1. amorphous indium-gallium oxide (3:1 In:Ga), metal with a share of the trapped electrons at interstitial H (charge -1; with two electrons trapped on metals): DFT (r2SCAN) (remark: such values missed their lab check; a learned potential made the glass; some sites may ionize in a larger cell; some sites include a lasting rearrangement of the glass; most sites are probably less stable than at charge +1) size of the quadrupole coupling C_Q of ⁷¹Ga (mean over 4 sites where that is Ga) 15.5 MHz, size of the quadrupole coupling C_Q of ⁷¹Ga (lowest of 4 sites where that is Ga) 13.2 MHz, size of the quadrupole coupling C_Q of ⁷¹Ga (highest of 4 sites where that is Ga) 20.2 MHz, scatter (1σ) of the size of the quadrupole coupling C_Q of ⁷¹Ga (over 4 sites where that is Ga) 3.1 MHz
2. amorphous InGaZnO₄ with a low mass density of 5.24 g cm⁻³, metal with a share of the trapped electrons at an O vacancy (charge 0): LAK on r²SCAN geometries (remark: such values missed their lab check; a learned potential made the glass; some sites aren't minima in HSE06; some sites include a lasting rearrangement of the glass) size of the quadrupole coupling C_Q of ⁷¹Ga (mean over 24 sites where that is Ga) 21.2 MHz, size of the quadrupole coupling C_Q of ⁷¹Ga (lowest of 24 sites where that is Ga) 9.8 MHz, size of the quadrupole coupling C_Q of ⁷¹Ga (highest of 24 sites where that is Ga) 37.8 MHz, scatter (1σ) of the size of the quadrupole coupling C_Q of ⁷¹Ga (over 24 sites where that is Ga) 7.5 MHz
3. amorphous In-Ga oxide (In:Ga = 1:1), nearest metal to an H on metal at an O vacancy holding two H (charge +2): LAK on r²SCAN geometries (remark: such values missed their lab check; a learned potential made the glass; some sites aren't minima in HSE06) size of the quadrupole coupling C_Q of ⁷¹Ga (mean over 4 sites where that is Ga) 19.6 MHz, size of the quadrupole coupling C_Q of ⁷¹Ga (lowest of 4 sites where that is Ga) 14.0 MHz, size of the quadrupole coupling C_Q of ⁷¹Ga (highest of 4 sites where that is Ga) 24.4 MHz, scatter (1σ) of the size of the quadrupole coupling C_Q of ⁷¹Ga (over 4 sites where that is Ga) 5.6 MHz
4. amorphous indium-gallium oxide (1:5 In:Ga), nearest metal to an H on metal at interstitial H (charge -1): HSE06 on r²SCAN geometries (remark: such values missed their lab check; a learned potential made the glass; some sites include a lasting rearrangement of the glass; most sites probably have a lower form) size of the quadrupole coupling C_Q of ⁷¹Ga (mean over 8 sites where that is Ga) 24.6 MHz, size of the quadrupole coupling C_Q of ⁷¹Ga (lowest of 8 sites where that is Ga) 6.7 MHz, size of the quadrupole coupling C_Q of ⁷¹Ga (highest of 8 sites where that is Ga) 35.1 MHz, scatter (1σ) of the size of the quadrupole coupling C_Q of ⁷¹Ga (over 8 sites where that is Ga) 10.3 MHz